CuAu-ordered CuAlSe2 (P-4m2) | PET-OMAD-S (machine-learned potential) | K0 71 GPa [measured: CuAlSe2 (chalcopyrite, I-42d): bulk modulus 84 GPa]
Ag5In (R32, No. 155) | DFT (PBEsol) | K0 110 GPa
TiSiC2 (P3m1, No. 156) | DFT (PBEsol) | K0 180 GPa
BaSc2Mg (Fm-3m, No. 225) | PET-OMat-S (machine-learned potential) | K0 29 GPa
NaCu3Se2 (P-3m1, No. 164) | PET-OMAD-S (machine-learned potential) | K0 23 GPa
Mg2LaTaO6 (R-3, No. 148) | SevenNet-0 (machine-learned potential) | K0 144 GPa
YRuAl (P-6m2, No. 187) | DFT (PBEsol) | K0 108 GPa
K2GeBr4 (C2/m, No. 12) | PET-MAD-S 1.6 (machine-learned potential) | K0 17 GPa
Ba3As5PN8O6 (P1, No. 1) | SevenNet-0 (machine-learned potential) | K0 59 GPa
K2SnSeTe (P21/m) | DFT (PBEsol) | K0 15 GPa
ScMo5 (Cmmm, No. 65) | DFT (PBEsol) | K0 220 GPa
Ag2HgGeSe4 (I-4) | DFT (PBEsol) | K0 56 GPa
La2PtAu (R3m, No. 160) | PET-MAD-S 1.6 (machine-learned potential) | K0 59 GPa
Ti2SSeTe2 (P3m1, No. 156) | r2SCAN+rVV10 | K0 33 GPa
LiBiTi2O6 (Pmm2) | DFT (PBEsol) | K0 61 GPa
Ca2AgCuP2 (P-6m2, No. 187) | DFT (PBEsol) | K0 74 GPa